Computed values

We ran a mean-field microkinetic model on r2SCAN+rVV10//rev-vdW-DF2 (worse than guessing on published processes) on thermal ALD Rh on Rh(111), pulse sequence [RhCl(PF3)2]2 → N2O (doses: 10 Pa for 2 s then 100 Pa for 10 s, with 5 s purges) (remark: this model missed its lab check; the slab's lower magnetic state isn't used; no growth of Rh; that may be false, as this functional puts deposition too far uphill) and found that its net Rh gain per ALD cycle at a substrate temperature of 100 °C is 0.00 atoms/nm².